Relaxed structures from a DFT study of Sc on Zn's site in ZnTe (F-43m)

They can include metastable forms and reference structures, such as a clean host or a free molecule. Learned potentials proposed many of the starting structures, and made any amorphous part.

A periodic cell (ScTe108Zn107, net moment 1 μB), relaxed in HSE06:
216
Lattice="0 0 18.3418 0 18.3418 0 -18.3418 0 0" pbc="T T T"
Zn -12.227 0.002 0.002
Zn -6.113 0.001 0.001
Zn -0.002 0.013 0.013
Zn -15.284 3.058 0.001
Zn -9.171 3.057 0.001
Zn -3.058 3.056 0.001
Zn -18.34 6.101 0.013
Zn -12.229 6.113 0
Zn -6.114 6.111 0.002
Zn -15.285 9.171 0
Zn -9.172 9.167 0.003
Zn -3.06 9.169 0.005
Zn -12.207 12.223 0.02
Zn -6.134 12.232 0.02
Zn 0 12.228 0
Zn -15.281 15.286 0.005
Zn -9.17 15.289 0.004
Zn -3.057 15.285 0
Te -16.81 1.534 1.534
Te -10.699 1.529 1.53
Te -4.586 1.528 1.529
Te -13.755 4.585 1.529
Te -7.643 4.584 1.53
Te -1.531 4.579 1.534
Te -16.812 7.641 1.53
Te -10.701 7.639 1.529
Te -4.587 7.638 1.531
Te -13.755 10.697 1.531
Te -7.65 10.693 1.538
Te -1.528 10.699 1.528
Te -16.813 13.756 1.528
Te -10.691 13.762 1.538
Te -4.586 13.758 1.531
Te -13.754 16.817 1.531
Te -7.641 16.816 1.529
Te -1.529 16.814 1.53
Zn -15.284 0.001 3.058
Zn -9.171 0.002 3.057
Zn -3.058 0.001 3.055
Zn -12.228 3.057 3.057
Zn -6.114 3.057 3.057
Zn 0 3.057 3.057
Zn -15.284 6.113 3.055
Zn -9.171 6.112 3.057
Zn -3.058 6.113 3.058
Zn -12.229 9.167 3.056
Zn -6.113 9.167 3.058
Zn 0 9.17 3.057
Zn -15.284 12.228 3.057
Zn -9.171 12.228 3.057
Zn -3.058 12.228 3.057
Zn -12.229 15.288 3.058
Zn -6.113 15.288 3.056
Zn 0 15.286 3.057
Te -13.755 1.528 4.585
Te -7.643 1.529 4.584
Te -1.531 1.534 4.579
Te -16.81 4.579 4.579
Te -10.699 4.584 4.584
Te -4.586 4.585 4.585
Te -13.754 7.638 4.582
Te -7.641 7.639 4.585
Te -1.529 7.641 4.584
Te -16.813 10.699 4.586
Te -10.692 10.693 4.576
Te -4.586 10.697 4.583
Te -13.755 13.758 4.584
Te -7.65 13.762 4.576
Te -1.528 13.756 4.586
Te -16.812 16.814 4.584
Te -10.7 16.816 4.585
Te -4.587 16.817 4.583
Zn -18.34 0.014 6.1
Zn -12.229 0.001 6.113
Zn -6.114 0.002 6.111
Zn -15.284 3.055 6.113
Zn -9.171 3.057 6.112
Zn -3.058 3.058 6.113
Zn -12.227 6.111 6.111
Zn -6.113 6.113 6.113
Zn -0.002 6.1 6.1
Zn -15.282 9.169 6.108
Zn -9.17 9.167 6.11
Zn -3.057 9.171 6.113
Zn -12.208 12.232 6.094
Zn -6.134 12.223 6.094
Zn 0 12.228 6.114
Zn -15.285 15.285 6.113
Zn -9.172 15.289 6.11
Zn -3.06 15.286 6.108
Te -16.812 1.53 7.641
Te -10.7 1.529 7.639
Te -4.587 1.531 7.638
Te -13.754 4.582 7.638
Te -7.641 4.584 7.639
Te -1.529 4.584 7.641
Te -16.807 7.62 7.62
Te -10.694 7.636 7.636
Te -4.585 7.641 7.642
Te -13.721 10.691 7.611
Te -7.646 10.697 7.638
Te -1.532 10.701 7.643
Te -16.81 13.754 7.643
Te -10.695 13.759 7.638
Te -4.621 13.764 7.611
Te -13.756 16.814 7.642
Te -7.647 16.819 7.637
Te -1.534 16.835 7.62
Zn -0.006 9.135 9.135
Zn -15.234 12.225 9.128
Zn -3.108 12.229 9.128
Zn -18.336 15.32 9.135
Zn -15.285 0.001 9.171
Zn -9.172 0.004 9.167
Zn -3.06 0.005 9.169
Zn -12.229 3.056 9.167
Zn -6.113 3.058 9.167
Zn 0 3.057 9.17
Zn -15.281 6.108 9.169
Zn -9.17 6.11 9.167
Zn -3.057 6.113 9.171
Zn -12.216 9.166 9.166
Zn -6.12 9.167 9.167
Zn -9.171 12.228 9.168
Zn -12.222 15.288 9.167
Zn -6.125 15.289 9.166
Te -16.698 10.596 10.598
Te -1.644 13.857 10.599
Te -13.755 1.53 10.698
Te -7.65 1.538 10.694
Te -1.528 1.528 10.7
Te -16.813 4.585 10.7
Te -10.691 4.575 10.694
Te -4.586 4.583 10.698
Te -13.72 7.61 10.691
Te -7.647 7.638 10.697
Te -1.532 7.643 10.701
Te -10.697 10.698 10.698
Te -4.595 10.695 10.696
Te -13.747 13.76 10.696
Te -7.645 13.757 10.699
Te -16.81 16.813 10.701
Te -10.695 16.817 10.697
Te -4.621 16.845 10.691
Zn -12.207 0.02 12.223
Zn -6.134 0.02 12.232
Zn 0 0 12.228
Zn -15.284 3.057 12.228
Zn -9.171 3.057 12.228
Zn -3.058 3.057 12.228
Zn -12.207 6.093 12.232
Zn -6.134 6.094 12.223
Zn 0 6.114 12.228
Zn -15.233 9.126 12.225
Zn -3.108 9.127 12.23
Zn -9.171 9.168 12.228
Sc -18.34 12.227 12.228
Zn -12.224 12.228 12.227
Zn -6.118 12.228 12.228
Zn -15.234 15.328 12.23
Zn -9.171 15.288 12.228
Zn -3.108 15.328 12.226
Te -16.813 1.528 13.756
Te -10.691 1.538 13.762
Te -4.586 1.53 13.758
Te -13.755 4.583 13.758
Te -7.65 4.576 13.762
Te -1.528 4.585 13.756
Te -16.81 7.643 13.755
Te -10.695 7.638 13.759
Te -4.621 7.61 13.764
Te -13.747 10.696 13.76
Te -7.645 10.698 13.757
Te -10.697 13.757 13.757
Te -4.595 13.76 13.76
Te -13.72 16.845 13.764
Te -7.646 16.817 13.759
Te -1.532 16.813 13.755
Te -1.643 10.599 13.856
Te -16.698 13.858 13.858
Zn -15.282 0.006 15.286
Zn -9.17 0.003 15.289
Zn -3.057 0.001 15.285
Zn -12.229 3.058 15.288
Zn -6.113 3.056 15.288
Zn 0 3.057 15.285
Zn -15.285 6.113 15.285
Zn -9.172 6.11 15.289
Zn -3.06 6.109 15.286
Zn -18.337 9.136 15.319
Zn -12.222 9.167 15.288
Zn -6.126 9.166 15.289
Zn -15.234 12.23 15.328
Zn -9.171 12.228 15.287
Zn -3.108 12.225 15.328
Zn -12.216 15.289 15.289
Zn -6.12 15.288 15.288
Zn -0.006 15.321 15.32
Te -13.754 1.531 16.817
Te -7.641 1.529 16.817
Te -1.529 1.53 16.815
Te -16.812 4.584 16.814
Te -10.701 4.584 16.817
Te -4.587 4.582 16.817
Te -13.756 7.642 16.814
Te -7.647 7.636 16.82
Te -1.534 7.62 16.835
Te -16.81 10.701 16.813
Te -10.695 10.697 16.818
Te -4.621 10.691 16.845
Te -13.72 13.764 16.846
Te -7.647 13.759 16.818
Te -1.532 13.754 16.813
Te -16.807 16.835 16.836
Te -10.694 16.819 16.819
Te -4.585 16.814 16.814

A periodic cell (ScTe108Zn107, charge +1), relaxed in HSE06:
216
Lattice="0 0 18.3418 0 18.3418 0 -18.3418 0 0" pbc="T T T"
Zn -12.209 0 0
Zn -6.133 0 0
Zn -9.171 3.062 0
Zn -3.111 3.111 0.035
Zn -6.127 6.127 0.005
Zn 0 6.133 0
Zn -15.28 9.171 0
Zn -9.171 9.171 0
Zn -3.062 9.171 0
Zn -12.214 12.214 0.005
Zn 0 12.209 0
Zn -15.23 15.23 0.035
Zn -9.171 15.28 0
Sc -18.338 18.338 0.003
Te -10.695 1.53 1.53
Te -4.6 1.531 1.53
Te -13.739 4.602 1.536
Te -7.645 4.589 1.529
Te -1.531 4.6 1.53
Te -16.812 7.647 1.53
Te -10.695 7.646 1.531
Te -4.589 7.645 1.529
Te -13.753 10.696 1.53
Te -7.646 10.696 1.531
Te -1.53 10.695 1.53
Te -16.811 13.742 1.531
Te -4.602 13.739 1.536
Te -10.696 13.753 1.53
Te -13.741 16.811 1.53
Te -7.647 16.812 1.53
Te -16.739 1.604 1.603
Te -1.604 16.739 1.603
Zn -9.171 0 3.062
Zn -3.113 0.037 3.112
Zn -12.217 3.059 3.059
Zn -6.127 3.068 3.067
Zn -0.037 3.113 3.113
Zn -15.283 6.125 3.059
Zn -9.171 6.117 3.061
Zn -3.068 6.128 3.067
Zn -12.224 9.171 3.061
Zn -6.117 9.171 3.061
Zn 0 9.171 3.062
Zn -15.274 12.215 3.067
Zn -9.171 12.225 3.061
Zn -3.059 12.217 3.059
Zn -18.306 15.23 3.112
Zn -12.215 15.274 3.067
Zn -6.125 15.283 3.059
Zn -15.229 18.306 3.112
Te -13.739 1.535 4.603
Te -7.645 1.529 4.589
Te -1.53 1.53 4.601
Te -16.806 4.602 4.602
Te -10.698 4.587 4.588
Te -4.587 4.587 4.587
Te -13.754 7.644 4.588
Te -7.643 7.643 4.587
Te -1.529 7.645 4.589
Te -16.812 10.696 4.589
Te -10.698 10.699 4.588
Te -4.587 10.698 4.588
Te -1.535 13.739 4.603
Te -13.754 13.754 4.588
Te -7.644 13.754 4.588
Te -16.811 16.811 4.6
Te -10.696 16.812 4.589
Te -4.602 16.806 4.602
Zn -6.127 0.005 6.127
Zn 0 0 6.133
Zn -15.283 3.059 6.125
Zn -9.171 3.061 6.117
Zn -3.068 3.068 6.127
Zn -12.226 6.116 6.116
Zn -6.117 6.118 6.118
Zn -0.005 6.127 6.127
Zn -15.281 9.171 6.117
Zn -9.171 9.171 6.116
Zn -3.06 9.171 6.117
Zn -18.337 12.215 6.127
Zn -12.224 12.224 6.118
Zn -6.116 12.226 6.116
Zn -15.274 15.274 6.127
Zn -9.171 15.281 6.117
Zn -3.059 15.283 6.125
Zn -12.214 18.337 6.127
Te -16.812 1.53 7.647
Te -10.695 1.531 7.647
Te -4.588 1.529 7.646
Te -13.754 4.587 7.644
Te -7.643 4.587 7.643
Te -1.529 4.588 7.646
Te -16.81 7.646 7.646
Te -10.699 7.643 7.643
Te -4.587 7.643 7.643
Te -13.754 10.699 7.643
Te -7.643 10.699 7.643
Te -1.531 10.695 7.646
Te -16.812 13.753 7.646
Te -10.698 13.754 7.643
Te -4.587 13.754 7.644
Te -13.753 16.812 7.646
Te -7.646 16.81 7.646
Te -1.529 16.812 7.647
Zn -15.28 0 9.171
Zn -9.171 0 9.171
Zn -3.062 0 9.171
Zn -12.224 3.061 9.17
Zn -6.117 3.061 9.171
Zn 0 3.062 9.171
Zn -15.281 6.117 9.17
Zn -9.171 6.116 9.171
Zn -3.06 6.118 9.171
Zn -12.226 9.171 9.171
Zn -6.116 9.171 9.171
Zn 0 9.171 9.171
Zn -15.281 12.224 9.171
Zn -9.171 12.226 9.171
Zn -3.06 12.224 9.17
Zn -12.224 15.281 9.171
Zn -6.117 15.281 9.171
Zn 0 15.28 9.171
Te -13.753 1.529 10.696
Te -7.646 1.531 10.696
Te -1.53 1.53 10.695
Te -16.812 4.589 10.696
Te -10.699 4.587 10.699
Te -4.587 4.588 10.698
Te -13.754 7.643 10.699
Te -7.643 7.643 10.699
Te -1.531 7.646 10.696
Te -16.81 10.695 10.696
Te -10.699 10.699 10.699
Te -4.587 10.699 10.699
Te -13.754 13.754 10.698
Te -7.643 13.754 10.699
Te -1.529 13.753 10.697
Te -16.812 16.812 10.695
Te -10.695 16.81 10.696
Te -4.588 16.813 10.696
Zn -12.215 0.005 12.214
Zn 0 0 12.209
Zn -15.274 3.068 12.214
Zn -9.171 3.061 12.224
Zn -3.059 3.059 12.216
Zn -18.337 6.127 12.215
Zn -12.224 6.118 12.224
Zn -6.116 6.116 12.226
Zn -15.281 9.171 12.224
Zn -9.171 9.171 12.225
Zn -3.06 9.171 12.224
Zn -12.226 12.226 12.226
Zn -6.117 12.224 12.224
Zn -0.005 12.215 12.214
Zn -15.283 15.283 12.216
Zn -9.171 15.281 12.224
Zn -3.068 15.275 12.214
Zn -6.127 18.337 12.215
Te -16.811 1.53 13.741
Te -4.601 1.536 13.74
Te -1.535 4.602 13.74
Te -16.806 13.739 13.74
Te -13.739 16.806 13.74
Te -1.53 16.811 13.741
Te -10.696 1.529 13.753
Te -13.754 4.587 13.754
Te -7.644 4.588 13.754
Te -16.812 7.646 13.753
Te -10.699 7.643 13.755
Te -4.587 7.644 13.754
Te -13.754 10.698 13.754
Te -7.643 10.699 13.755
Te -1.529 10.696 13.753
Te -10.698 13.754 13.754
Te -4.587 13.754 13.754
Te -7.645 16.813 13.753
Zn -15.229 0.037 15.229
Zn -18.306 3.112 15.23
Zn -0.037 15.229 15.228
Zn -3.112 18.306 15.23
Zn -9.171 0 15.28
Zn -12.214 3.068 15.274
Zn -6.125 3.059 15.283
Zn -15.274 6.128 15.274
Zn -9.17 6.118 15.281
Zn -3.059 6.125 15.283
Zn -12.224 9.171 15.281
Zn -6.118 9.171 15.281
Zn 0 9.171 15.28
Zn -15.283 12.217 15.283
Zn -9.171 12.224 15.281
Zn -3.068 12.215 15.274
Zn -12.217 15.283 15.283
Zn -6.128 15.274 15.274
Te -1.599 1.599 16.742
Te -16.739 16.739 16.737
Te -13.741 1.53 16.812
Te -7.646 1.53 16.812
Te -16.811 4.601 16.811
Te -10.696 4.589 16.813
Te -4.601 4.601 16.806
Te -13.753 7.645 16.813
Te -7.646 7.646 16.811
Te -1.53 7.647 16.812
Te -16.812 10.695 16.812
Te -10.695 10.695 16.811
Te -4.588 10.696 16.813
Te -13.739 13.739 16.807
Te -1.53 13.741 16.812
Te -7.645 13.753 16.813
Te -10.695 16.812 16.812
Te -4.601 16.812 16.811
Zn -15.229 3.113 18.305
Zn -12.215 6.127 18.337
Zn -6.127 12.215 18.337
Zn -3.113 15.229 18.304

A periodic cell (ScTe108Zn107, charge +1), relaxed in HSE06:
216
Lattice="0 0 18.3418 0 18.3418 0 -18.3418 0 0" pbc="T T T"
Zn -12.226 0.002 0.002
Zn -6.118 0.004 0.004
Zn -0.005 0.013 0.013
Zn -15.281 3.057 0.004
Zn -9.171 3.057 0.002
Zn -3.061 3.058 0.004
Zn -18.337 6.101 0.013
Zn -12.224 6.11 0.004
Zn -6.116 6.112 0.002
Zn -15.274 9.16 0.013
Zn -9.171 9.167 0.003
Zn -3.059 9.169 0.011
Zn -12.215 12.223 0.013
Zn -6.127 12.233 0.013
Zn 0 12.228 0.019
Zn -15.283 15.286 0.011
Zn -9.172 15.289 0.004
Zn -3.068 15.296 0.013
Te -16.81 1.532 1.532
Te -10.699 1.529 1.529
Te -4.587 1.529 1.529
Te -13.754 4.585 1.529
Te -7.643 4.585 1.529
Te -1.531 4.581 1.533
Te -16.812 7.639 1.532
Te -10.699 7.64 1.529
Te -4.587 7.64 1.53
Te -13.753 10.698 1.532
Te -7.646 10.696 1.532
Te -1.53 10.698 1.533
Te -16.812 13.757 1.533
Te -10.695 13.759 1.533
Te -4.589 13.757 1.532
Te -13.754 16.815 1.53
Te -7.643 16.815 1.529
Te -1.529 16.817 1.532
Zn -15.281 0.004 3.057
Zn -9.171 0.002 3.057
Zn -3.061 0.004 3.057
Zn -12.226 3.057 3.057
Zn -6.116 3.057 3.057
Zn 0 3.057 3.057
Zn -15.281 6.111 3.057
Zn -9.171 6.112 3.057
Zn -3.061 6.11 3.057
Zn -12.225 9.167 3.057
Zn -6.118 9.167 3.057
Zn 0 9.166 3.057
Zn -15.28 12.228 3.057
Zn -9.171 12.228 3.057
Zn -3.062 12.228 3.057
Zn -12.224 15.288 3.057
Zn -6.118 15.289 3.057
Zn 0 15.29 3.057
Te -13.754 1.529 4.585
Te -7.643 1.529 4.585
Te -1.531 1.532 4.582
Te -16.81 4.582 4.582
Te -10.699 4.585 4.585
Te -4.587 4.585 4.585
Te -13.754 7.64 4.584
Te -7.643 7.64 4.585
Te -1.529 7.639 4.583
Te -16.812 10.698 4.581
Te -10.696 10.696 4.582
Te -4.589 10.699 4.583
Te -13.753 13.757 4.583
Te -7.646 13.759 4.582
Te -1.53 13.758 4.581
Te -16.813 16.816 4.583
Te -10.699 16.815 4.585
Te -4.588 16.816 4.584
Zn -18.337 0.013 6.101
Zn -12.224 0.004 6.11
Zn -6.116 0.002 6.112
Zn -15.281 3.057 6.111
Zn -9.171 3.057 6.112
Zn -3.061 3.057 6.11
Zn -12.226 6.112 6.112
Zn -6.118 6.11 6.11
Zn -0.005 6.101 6.101
Zn -15.283 9.169 6.103
Zn -9.171 9.167 6.111
Zn -3.068 9.161 6.1
Zn -12.215 12.233 6.101
Zn -6.127 12.223 6.101
Zn 0 12.228 6.095
Zn -15.275 15.296 6.1
Zn -9.171 15.289 6.11
Zn -3.059 15.287 6.103
Te -16.813 1.532 7.639
Te -10.699 1.529 7.641
Te -4.588 1.53 7.64
Te -13.754 4.584 7.641
Te -7.643 4.585 7.641
Te -1.529 4.582 7.639
Te -16.806 7.625 7.626
Te -10.698 7.64 7.641
Te -4.587 7.64 7.641
Te -13.739 10.692 7.626
Te -7.646 10.699 7.639
Te -1.531 10.698 7.627
Te -16.812 13.759 7.627
Te -10.696 13.757 7.639
Te -4.602 13.764 7.626
Te -13.754 16.815 7.641
Te -7.644 16.816 7.64
Te -1.536 16.83 7.626
Zn -0.037 9.115 9.115
Zn -3.112 12.192 9.116
Zn -15.229 12.265 9.115
Zn -18.306 15.34 9.116
Zn -15.275 0.014 9.16
Zn -9.171 0.004 9.167
Zn -3.059 0.011 9.169
Zn -12.224 3.058 9.167
Zn -6.118 3.057 9.167
Zn 0 3.057 9.166
Zn -15.283 6.103 9.169
Zn -9.172 6.11 9.167
Zn -3.068 6.101 9.16
Zn -12.217 9.169 9.169
Zn -6.128 9.161 9.16
Zn -9.171 12.228 9.166
Zn -12.215 15.296 9.16
Zn -6.125 15.287 9.169
Te -16.739 10.625 10.624
Te -1.599 13.827 10.629
Te -13.753 1.531 10.699
Te -7.646 1.532 10.697
Te -1.53 1.533 10.698
Te -16.812 4.581 10.698
Te -10.695 4.581 10.697
Te -4.589 4.582 10.699
Te -13.739 7.625 10.693
Te -7.645 7.639 10.699
Te -1.53 7.627 10.698
Te -10.695 10.698 10.698
Te -4.601 10.698 10.697
Te -13.741 13.758 10.698
Te -7.647 13.758 10.698
Te -16.812 16.828 10.697
Te -10.696 16.817 10.699
Te -4.602 16.83 10.692
Zn -12.215 0.013 12.223
Zn -6.127 0.013 12.233
Zn 0 0.019 12.228
Zn -15.28 3.057 12.228
Zn -9.171 3.057 12.228
Zn -3.062 3.057 12.228
Zn -12.215 6.101 12.233
Zn -6.127 6.101 12.223
Zn 0 6.095 12.228
Zn -3.113 9.115 12.191
Zn -9.171 9.166 12.228
Sc -18.338 12.224 12.231
Zn -12.209 12.228 12.228
Zn -6.133 12.228 12.228
Zn -15.229 15.341 12.191
Zn -9.171 15.29 12.228
Zn -15.23 9.116 12.263
Zn -3.112 15.34 12.263
Te -16.812 1.533 13.758
Te -10.696 1.532 13.759
Te -4.589 1.532 13.757
Te -13.753 4.582 13.758
Te -7.646 4.582 13.759
Te -1.53 4.581 13.758
Te -16.811 7.628 13.758
Te -10.696 7.639 13.758
Te -4.602 7.626 13.764
Te -1.604 10.625 13.831
Te -13.742 10.697 13.758
Te -7.647 10.698 13.758
Te -16.739 13.832 13.831
Te -10.695 13.758 13.758
Te -4.601 13.759 13.758
Te -13.739 16.83 13.764
Te -7.646 16.816 13.757
Te -1.531 16.828 13.758
Zn -15.283 0.011 15.287
Zn -9.171 0.004 15.289
Zn -3.068 0.014 15.295
Zn -12.225 3.057 15.289
Zn -6.118 3.057 15.289
Zn 0 3.057 15.29
Zn -15.275 6.101 15.295
Zn -9.171 6.111 15.289
Zn -3.059 6.103 15.287
Zn -18.306 9.116 15.34
Zn -12.215 9.16 15.295
Zn -6.125 9.169 15.287
Zn -15.23 12.193 15.34
Zn -9.171 12.228 15.29
Zn -3.113 12.265 15.341
Zn -12.217 15.287 15.287
Zn -6.128 15.296 15.295
Zn -0.037 15.341 15.341
Te -13.754 1.53 16.816
Te -7.643 1.529 16.815
Te -1.529 1.531 16.817
Te -16.812 4.582 16.817
Te -10.699 4.585 16.815
Te -4.587 4.584 16.816
Te -13.754 7.64 16.816
Te -7.644 7.64 16.816
Te -1.535 7.625 16.831
Te -16.811 10.697 16.828
Te -10.696 10.698 16.817
Te -4.602 10.692 16.83
Te -13.739 13.763 16.831
Te -7.645 13.757 16.817
Te -1.53 13.758 16.829
Te -16.806 16.83 16.83
Te -10.698 16.815 16.816
Te -4.588 16.815 16.816
